Calculated properties

## trigonal KCaTbBr6 (P-31c, #163)
r2SCAN+rVV10 results
quadrupole coupling size (Ca): 0.168 MHz
highest NQR line (Ca): 0.036 MHz
field gradient Vzz (Br): -7.69 ×10²¹ V/m²
field gradient's asymmetry (Br): 0.66
quadrupole coupling size (Br): 57.4 MHz
highest NQR line (Br): 30.7 MHz

## C13H13ClN2OS (P-1)
r2SCAN+SOC results
valence spin splitting: 0.00 meV
valence spin splitting coefficient α: 0.00 eV Å
conduction spin splitting: 0.00 meV
conduction spin splitting coefficient α: 0.00 eV Å

## tetragonal TaRu2Au (P4/mmm, #123)
r2SCAN meta-GGA results
nearest neighbours (Ru–Au): 2.75 Å
nearest neighbours (Ta–Ru): 2.75 Å

## tetragonal Li2BaGeS4 (I-42m, #121)
r2SCAN meta-GGA results
electron mass (in the ab plane): 0.50 m_e
electron mass (along c): 0.40 m_e

## triclinic C14H8AgN3O3 (P-1, #2)
r2SCAN+rVV10 shifted to the HSE06 gap results
onset of direct absorption at 1 per μm: 2.89 eV
computed onset above band gap: 0.05 eV
onset of direct absorption at 10 per μm: 3.36 eV
direct absorption at 589 nm: 0.00 per μm
efficiency of an ideal solar cell 0.5 μm thick by direct absorption: 5.5 %

## BaCu2MnCl8 (C2/m)
r2SCAN+U+rVV10 results
mean Bader basin volume (Ba): 27.8 Å³
mean Bader basin volume (Cu): 13.0 Å³
mean Bader basin volume (Mn): 10.9 Å³
mean Bader basin volume (Cl): 29.6 Å³

## Mg3Ag4Ga2 (C2/m)
r2SCAN meta-GGA results
nearest neighbours (Ag–Ga): 2.58 Å
nearest neighbours (Mg–Ag): 2.97 Å

## PdPtBi6 (R-3)
r2SCAN+rVV10 results
states at the Fermi level per eV per atom of its element (Pd 4d): 0.14
states at the Fermi level per eV per atom of its element (Pt 5d): 0.18
states at the Fermi level per eV per atom of its element (Bi 6s): 0.034
states at the Fermi level per eV per atom of its element (Bi 6p): 0.54

## U2NpO6 (P-3m1)
r2SCAN+U results
electrons per atom (filled shells, U 6d): 1.4
band centre from the valence band top (filled shells, U 6d): -5.31 eV
electrons per atom (filled shells, U 5f): 2.7
band centre from the valence band top (filled shells, U 5f): -1.39 eV
electrons per atom (filled shells, Np 6d): 1.3
band centre from the valence band top (filled shells, Np 6d): -5.18 eV

## tetragonal CaCoNiB2 (I-4m2, #119)
r2SCAN meta-GGA results
mean Bader basin volume (Ca): 12.7 Å³
mean Bader basin volume (Co): 11.8 Å³
mean Bader basin volume (Ni): 11.9 Å³
mean Bader basin volume (B): 12.4 Å³

## orthorhombic MgAg (Pnma, #62)
r2SCAN meta-GGA results
field gradient Vzz (Mg): 0.34 ×10²¹ V/m²
field gradient's asymmetry (Mg): 0.01
quadrupole coupling size (Mg): 1.65 MHz
highest NQR line (Mg): 0.495 MHz
field gradient Vzz (Ag): -2.58 ×10²¹ V/m²
field gradient's asymmetry (Ag): 0.73

## Sr2CoTeO6 (P21/c)
r2SCAN+U results
field gradient Vzz (Sr): -3.96 ×10²¹ V/m²
field gradient's asymmetry (Sr): 0.53
quadrupole coupling size (Sr): 29.2 MHz
highest NQR line (Sr): 4.76 MHz
field gradient Vzz (Co): 8.71 ×10²¹ V/m²
field gradient's asymmetry (Co): 0.10

## tetragonal Sc3Ir2In (P4/mmm, #123)
r2SCAN meta-GGA results
volume: 18.7 Å³/atom

## trigonal Zn7Al2 (P-31m, #162)
r2SCAN meta-GGA results
states at the Fermi level: 0.27 per eV per atom

## orthorhombic Y6Ni2Rh (Immm, #71)
r2SCAN meta-GGA results
plasma frequency: 1.67 eV
rms Fermi velocity: 1.77 ×10⁵ m/s
resistivity times mean free path: 34.8 ×10⁻¹⁶ Ω m²
lowest plasma frequency: 1.43 eV
highest plasma frequency: 1.81 eV
resistivity times mean free path along best axis: 28.8 ×10⁻¹⁶ Ω m²

## CaCuSi4O10 (P4/ncc)
r2SCAN+U results
electrons per atom (filled shells, Cu 3d): 9.2
band centre from the valence band top (filled shells, Cu 3d): -3.10 eV
electrons per atom (filled shells, Si 3p): 0.9
band centre from the valence band top (filled shells, Si 3p): -5.45 eV
electrons per atom (filled shells, O 2p): 5.2
band centre from the valence band top (filled shells, O 2p): -3.45 eV